| Formula | Space group | Method | Index of refraction calculated with HSE06 | HSE06 birefringence |
|---|---|---|---|---|
| polonium dioxide | No. 225 | HSE06, on the structure from B3LYP, of the electrons alone, at long wavelengths | 2.673 | 0.000 |
| double perovskite strontium aluminum niobate | - | HSE06, on the structure from r2SCANh, of the electrons alone, at long wavelengths | 2.009 | 0.000 |
| NaCaTiTaO6 | No. 7 | HSE06, on the structure from r2SCANh, of the electrons alone, at long wavelengths | 2.163 | 0.035 |
| AgAlGeSe4 | No. 82 | HSE06, on the structure from r2SCANh, of the electrons alone, at long wavelengths | 2.535 | 0.014 |
| potassium copper telluride KCuTe | No. 194 | HSE06, on the structure from r2SCAN, of the electrons alone, at long wavelengths | 2.381 | 0.620 |